Crystal; Symmetry; System; Method; Remark; Result
InGaZnO4 (amorphous); -; "Zn atom (neighbours O at 1.91, 2.01, 2.07 and 2.34 Å; nearest metal Ga at 2.98 Å; 2.04 Å from the defect) at an O vacancy (charge +2; the missing O was bonded to 1 In, 1 Ga and 1 Zn; nearest metals Zn at 2.0 Å, Ga at 2.3 Å, In at 2.5 Å, Ga at 3.1 Å and Ga at 3.3 Å)"; HSE06 ΔSCF on r2SCAN geometries; "not checked against measurements; a learned potential made the glass; without the cell's charged background, about 0.2 eV higher per unit of positive charge"; Zn 2p XPS binding energy shift vs. the mean over Zn atoms in the defect-free film 0.79 eV
individual Ir atom on the (110) surface of Mo; -; -; transition-state theory on RPBE with r2SCAN+rVV10's prefactor; the same calculation in r2SCAN+rVV10 missed its lab check on barriers; "k_hop per path along the easiest direction (T = 25 °C) 0.65 s⁻¹; k_hop per path along the easiest direction (T = 100 °C) 190 s⁻¹; k_hop per path along the easiest direction (T = 250 °C) 120000 s⁻¹; k_hop per path along the easiest direction (T = 400 °C) 4.5e+06 s⁻¹"
tetragonal Ti2N; P4_2/mnm, No. 136; vacancy-mediated Si diffusion, on Ti's site, paired with a vacancy of Ti; optB86b-vdW on r2SCAN geometries; "not checked against measurements; activation energies built on it missed their lab check"; "migration barrier in all three dimensions 2.15 eV; maximum saddle-point energy of the dopant-moving jumps, with the lowest dopant–vacancy pair as zero 2.12 eV"
substitutional Al on Ni sites at the Σ3 (111)[1-10] STGB in CsCl-structured NiAl; -; 7.04 solute atoms per nm²; LAK + Landauer transport; "the same calculation in r2SCAN missed its lab check on pure metals' clean boundaries; may not be converged"; "additional specific resistance due to the solute 0.789 fΩ m²; RA product 1.51 fΩ m²; mean probability of electron backscattering at the interface 61.9 %; Landauer conductance per unit area 0.4107 ×10¹⁵ S/m²"
gas-phase dissociation Se(iPr)Cl → Se(iPr) + Cl; -; -; B2GP-PLYP-D3(BJ)//ωB97X-D3(BJ); not checked against measurements; bond dissociation energy at 0 K 2.64 eV
the reaction 4 CuAl2(s) + [CuI]3(g) → AlI3(s) + 7 CuAl(s); -; -; rev-vdW-DF2; this method missed its lab check, putting depositions too far uphill; "electronic contribution to the reaction energy -4.59 eV; Gibbs free energy of reaction at 200 °C and 1 bar partial pressure of each gas -3.45 eV; Gibbs free energy of reaction at 300 °C and 1 bar partial pressure of each gas -3.22 eV; Gibbs free energy of reaction at 400 °C and 1 bar partial pressure of each gas -3.00 eV"
surface-bound CH2C(CH2)NCHC on silicon-terminated NiSi2(111); -; -; rev-vdW-DF2; -; "net Bader charge of the adsorbate -2.33 e; work function change upon adsorption at one adsorbate per 1.15 nm² -0.60 eV; highest harmonic vibrational frequency of the adsorbate 3058 cm⁻¹"
pristine α-Al2O3(0001); -; "O atom (bonded to C, and to Al of the surface; accepting an H bond from O) of intact adsorbed hexafluoroacetylacetone (enol), coverage 0.73 per nm²"; HSE06 ΔSCF on r2SCAN+rVV10 geometries; "its lab check passed, but had no case like this; at best metastable, as a reacted form is lower; a bond of the surface opens"; "O 1s binding energy (referenced to the vacuum level of the adsorbate-free surface, calibrated to one measured line) 537.36 eV; ΔBE(O 1s) vs. the substrate peak 2.12 eV"
InP:Ge (F-43m, N_Ge = 6.1×10²⁰ cm⁻³, 3.12% of P sites); -; periodic array of neutral dopants, at the undoped r2SCAN+rVV10 lattice; DFT (r2SCAN); not checked against measurements; "mean lattice strain Δa/a on cell relaxation 0.124 %; linear lattice strain per unit dopant concentration 2.02 Å^3; computed strain-induced band-gap shift (dopant lattice strain only) -0.022 eV"
the gas-phase dissociative electron attachment e⁻ + SiCl2(OMe) → SiCl(OMe) + Cl⁻; -; -; ωB97M-V//ωB97X-D3(BJ); not checked against measurements; 0 K thermochemical limit for the reaction -1.03 eV
gaseous Si(CH2SiMe3)Cl3⁺; -; doublet, cation of: trichloro(trimethylsilylmethyl)silane; ωB97X-D3(BJ); -; largest Cl-Si-Cl angle (at the central atom) 112 degrees
appearance of H⁺ from gaseous ZrHCl under electron impact (co-products: ZrCl + 2 e⁻); -; -; B2GP-PLYP-D3(BJ)//ωB97X-D3(BJ); "not checked against measurements; a ground state's spin is unsure"; 0 K thermochemical limit for the reaction 16.65 eV
bare Co(0001); -; "MoO2Cl2 adsorbed on a full inhibitor layer of acetic acid (bound by AcOH → C2H3O2* + ½ H2; 6.8 per nm²), 1.47 nm² cell"; transition-state theory on r2SCAN+rVV10; "not checked against measurements; the adsorbed precursor is ionized, so this holds only at about one per cell; with estimated vibrations"; "Arrhenius activation energy of molecular desorption at 400 °C 0.63 eV; base-10 logarithm of the Arrhenius A factor for non-dissociative desorption in s⁻¹ at 400 °C 16.4; log10 of the rate coefficient for molecular desorption in s⁻¹ at 250 °C 10.3; log10 of the rate coefficient for molecular desorption in s⁻¹ at 400 °C 11.7; log10 of the rate coefficient for molecular desorption in s⁻¹ at 550 °C 12.5"
loss of one Cl atom from adsorbed MoOCl3 to the surface, forming MoOCl2* and Cl*, on Si-terminated MoSi2(112) in the tetragonal phase; -; -; RPBE//rev-vdW-DF2; this method puts whole depositions too far uphill; Δ_rE for separately adsorbed species -1.19 eV
beta-Ga2O3; -; vacancy–C complex (VO–CO), charge +1, spin 1/2, on the O site with 3 Ga at a mean 1.91 Å and the O site with 4 Ga at a mean 2.01 Å, about Cs symmetry, nucleus: Ga with 4 O at 1.82 to 1.86 Å, 4.47 Å from the atom with the most spin, mean of 2 alike; DD-PBE0 on HSE06 geometries; this charge is never the stable one; "e²qQ/h for ⁶⁹Ga 16.4 MHz; net spin within the atom's Voronoi cell 0.003 electrons"
tetragonal GeSi3; P-4m2, No. 115; La at the Ge position (LaGe), an ordered alloy; hybrid DFT (HSE06); -; "nearest-neighbour distance d_NN of La (neighbour: Si), charge +1 2.85 Å; magnitude of the La displacement from its lattice site for defect charge +1 1.07 Å; nearest-neighbour distance d_NN of La (neighbour: Si), charge -1 2.82 Å; magnitude of the La displacement from its lattice site for defect charge -1 1.05 Å"
hydroxylated (-111) surface of monoclinic HfO2 with 2.3 terminal and 2.3 bridging OH groups per nm²; -; "C atom (bonded to H, C and N; 1.5 Å above the adsorbate-free surface's top heavy atom) of intact adsorbed imidazole, coverage 0.76 per nm²"; PBEsol ΔSCF on r2SCAN+rVV10 geometries; not checked against measurements; core-level C 1s binding-energy shift (relative to C bonded to H, C and N in gaseous imidazole, 1.37 and 1.37 Å from its heavy neighbours) 0.31 eV
Ru adatom on a pseudomorphic monolayer of Al on Ru(0001); -; -; RPBE; "not checked against measurements; the added element's arrangement is assumed"; lowest-barrier direction's hop activation energy 0.332 eV
RP Ca3Hf2O7; -; (001) film at +2% biaxial strain, space group Cmc21, the ideal Ruddlesden-Popper cell's axes a ≤ b; PBEsol on r2SCAN+rVV10 geometries; not checked against measurements; "average oxygen Born charge along a -2.59 e; average Born effective charge of O along the b axis -2.59 e; average c-axis Born charge of oxygen -2.52 e"
monoclinic ZrO2(-111) hydroxylated to 4.5 bridged OH groups/nm²; -; "S atom (in C6H5S; bonded to C, and to Zr of the surface; accepting an H bond from O) of reacted PhSH (split into C6H5S (on Zr) and H (on O)), coverage 0.75 per nm²"; r2SCAN on r2SCAN+rVV10 geometries; other products may be lower; "ground-state Bader charge of S -0.48 e; net Bader charge of the core-ionized sulfur atom, core-hole charge included -0.28 e; ΔN_Bader of the adsorbate (core-hole state minus ground state, overestimates charge transfer) 0.27"
an adlayer of NH on Si-terminated CoSi2(111); -; 1.12 nm² cell; optB88-vdW//rev-vdW-DF2; "not checked against measurements; the surface itself rearranges; at best metastable in rev-vdW-DF2; lies above a mixture of thinner and denser layers in rev-vdW-DF2"; mean energy of formation per adsorbate from NH3(g) and H2(g) at 13.5 per nm² 0.06 eV
the aqueous cleavage of the Si-Sn bond of SiH3-SnH3 (a cluster model of SiGeSn) by HF; -; 3 further explicit waters, etchant at 1 mol/L, associative path; DLPNO-CCSD(T)/CBS//B3LYP-D4 plus ωB97M-V/SMD solvation; "this method missed its lab check; rough, as its top isn't a saddle"; "maximum Gibbs energy rise from the reactants or any minimum to a later transition state at 25 °C 84.2 kJ mol⁻¹; log10 k (Eyring, per bond, k in s⁻¹, 25 °C, 1 M etchant) -2.0"
gas-phase reaction Hf(CH3)2Cp2 + SiF(OH)(OSiH3)2 → Hf(OSiF(OSiH3)2)(CH3)Cp2 + CH4; -; "second reactant: a molecular model of a silanol beside a fluoride; surface modeled: silica"; ωB97M-V//ωB97X-D3(BJ); -; "Eckart-barrier tunneling enhancement factor at the highest saddle point at 100 °C 1.1; Eckart-barrier tunneling enhancement factor at the highest saddle point at 200 °C 1; Eckart-barrier tunneling enhancement factor at the highest saddle point at 300 °C 1; Eckart-barrier tunneling enhancement factor at the highest saddle point at 400 °C 1"
wurtzite Al0.67Sc0.33N alloyed with Ga at 16.7% of the cation sites; -; (0001) film at +2% biaxial strain, one quasi-random Al24Sc16Ga8N48 cell; DFT (r2SCAN); not checked against measurements; "static dielectric tensor component ε_11 = ε_22 at constant strain (3 ∥ c) 10.14; static dielectric constant parallel to c at constant strain, ε_∥^S 14.90"